Calculated properties

Cd4OS3 (space group Pmn21), Cd vacancy, site 4b at 0.23 0.68 0.0 by r2SCAN with HSE06 band edges -> no. of unpaired e⁻ (charge +4) 0.00, no. of unpaired e⁻ (charge +3) 1, no. of unpaired e⁻ (charge +2) 0.00, no. of unpaired e⁻ (charge 0) 0.00, no. of unpaired e⁻ (charge -2) 0.00
magnesium metagermanate (MgGeO3) (space group Pbca), Ho_{Mg} center, 8c site (0.16, 0.12, 0.51), most favorable growth conditions for this defect by r2SCAN with HSE06 band edges -> energy of defect formation with the Fermi level at the gap centre 0.17 eV